First-principles data

Task: estimate the RPBE result for niobium solute on a cobalt site at an edge ⟨a⟩ dislocation on the basal plane of Co (cobalt metal) in P63/mmc (b = 1/3⟨11-20⟩, ξ ∥ ⟨1-100⟩, gliding on (0001), periodic images of the defect 8.7 Å apart along the line).
Answer: distance from Nb to its nearest atom (in the bulk) 2.58 Å, Löwdin charge of Nb (in the bulk) -0.14 e and Hirshfeld moment of Nb (in the bulk) 0.60 μB